crystal	symmetry	system	method	remark	result
disilicon dinitride oxide	-	knocked-on silicon atom, sinoite structure (c < b < a), 3 N and 1 O neighbours, 200-atom cell, 0 K, knock-on about 3° from [100], 59° from a bonded-neighbour direction, line of flight 1.5 Å from the N atom 0.9 Å ahead	r2SCAN molecular dynamics	-	farthest excursion of the struck atom (after a recoil of 35.7 eV) 4.56 Å; farthest excursion of the struck atom (after a recoil of 42.8 eV) 4.72 Å; farthest excursion of the struck atom (after a recoil of 46.9 eV) 4.78 Å; farthest excursion of the struck atom (after a recoil of 51.4 eV) 5.57 Å
Al₀.₅Ga₀.₅N(0001) surface, elsewhere covered by H	-	reaction NH2* + H* → NH3(g) (recombinative desorption) at two neighbouring top atoms (Ga-NH2 and Ga-H), one top atom in four left bare, the rest capped with H, 1.02 nm² cell	r2SCAN+rVV10	one random arrangement of the alloy; the initial surface has a lower form; the surface rearranged as it relaxed	zero-point correction to the reaction energy (to the separated products) -0.03 eV
sphalerite (zinc monosulfide)	-	S(Zn) defect, net charge 0 e	r2SCAN	such values missed their lab check, which had only other elements	initial-state S 2p binding-energy shift from the perfect crystal (mean over 3 atoms 3.8 Å from the defect's centre) 0.05 eV; initial-state Zn 2p binding-energy shift from the perfect crystal (one atom 3.8 Å from the defect's centre) 0.19 eV; initial-state Zn 2p binding-energy shift from the perfect crystal (mean over 3 atoms 3.9 Å from the defect's centre) 0.19 eV; initial-state Zn 2p binding-energy shift from the perfect crystal (one atom 4.1 Å from the defect's centre) -0.05 eV; initial-state Zn 2p binding-energy shift from the perfect crystal (one atom 4.4 Å from the defect's centre) -0.27 eV; initial-state Zn 2p binding-energy shift from the perfect crystal (mean over 2 atoms 4.5 Å from the defect's centre) -0.30 eV
4H-carborundum	-	Si(C)–Ti(Si), most stable configuration of each charge state	r2SCAN	not checked against measurements	lowest principal value of the elastic dipole (positive if it expands the crystal) (charge +1, Fermi level at the valence band top) 5.1 eV; middle principal value of the elastic dipole (positive if it expands the crystal) (charge +1, Fermi level at the valence band top) 36.5 eV; highest principal value of the elastic dipole (positive if it expands the crystal) (charge +1, Fermi level at the valence band top) 36.5 eV
Ni(C₂H₄)Cl_ads on nickel (111)	-	-	rev-vdW-DF2	-	shortest bond from adsorbate Ni to surface Ni 2.35 Å; shortest bond from adsorbate Cl to surface Ni 2.33 Å; longest Ni-C bond length within the adsorbate 2.01 Å; C-H bond length within the adsorbate 1.09 Å; C-C bond length within the adsorbate 1.40 Å; Ni-Cl bond length within the adsorbate 2.33 Å
α-Al2O3	R-3c	Ga on Al's site next to Si on Al's site, charge +1, atom: Ga with 6 O at 1.88 to 2.18 Å, part of the defect	r2SCAN	-	Bader charge of Ga (ground state) 1.98 e
non-crystalline Ga-Zn oxide of metal composition Ga:Zn = 2:1	-	Ga atom (with a share of the trapped electrons; neighbours O at 1.89, 1.94 and 1.99 Å; nearest metal Ga at 2.44 Å; 3.18 Å from the defect) at interstitial H (charge -1; as a hydroxyl; nearest metals Ga at 2.4 Å, Zn at 2.5 Å, Zn at 2.7 Å, Ga at 3.2 Å and Ga at 3.2 Å)	LAK on r2SCAN geometries	such values missed their lab check; a learned potential made the glass; metals trap two of the electrons	quadrupole coupling C_Q of ⁷¹Ga -28.4 MHz; field-gradient asymmetry η 0.80
Na and Y co-doped wurtzite ZnO (8.33% and 8.33% of cation sites, respectively)	-	fully relaxed, one Zn₄₀Na₄Y₄O₄₈ SQS, lowest unconstrained polarization switching pathway found for 48 f.u.	HSE06 on r2SCAN+rVV10 geometries	not checked against measurements	switching barrier 43.3 meV per formula unit
clean (001)-oriented monoclinic HfO₂ surface	-	F atom (bonded to S; one of 5 alike) of intact adsorbed SF6, surface coverage 0.95 nm⁻²	PBEsol ΔSCF on r2SCAN+rVV10 geometries	not checked against measurements; the surface is metastable, as it has a lower form; less sure, as electrons probably drifted into a level that the hole pulls down	core-level F 1s binding-energy shift (relative to F bonded to S in gaseous SF6) -0.39 eV
non-crystalline Ga-Zn oxide of metal composition Ga:Zn = 1:1	-	O atom (bonded to 1 Ga and 3 Zn; 3.43 Å from the defect) at an O vacancy (charge 0; the missing O was bonded to 2 Ga and 1 Zn; nearest metals Ga at 1.2 Å, Ga at 1.6 Å, Zn at 2.1 Å, Zn at 2.8 Å and Ga at 3.2 Å)	HSE06 on r2SCAN geometries	such values missed their lab check; a learned potential made the glass	quadrupole coupling C_Q of ¹⁷O 2.17 MHz
layered hexagonal (held flat) Al0.67Sc0.33N with As on 2.08% of the anion sites	-	stress-free, one quasi-random Al32Sc16N47As cell	LDA	not checked against measurements	lattice constant a 3.418 Å; lattice constant c 4.290 Å
non-crystalline In-Zn oxide of metal composition In:Zn = 5:1	-	O atom (bonded to 4 In; 3.58 Å from the defect) at interstitial H (charge -1; as a hydroxyl; nearest metals Zn at 2.4 Å, Zn at 2.4 Å, Zn at 2.5 Å, In at 2.5 Å and In at 3.1 Å)	LAK on r2SCAN geometries	such values missed their lab check; a learned potential made the glass; metals trap two of the electrons, and in HSE06 such forms are almost never as stable as charge +1; includes a lasting rearrangement of the glass	quadrupole coupling C_Q of ¹⁷O -2.29 MHz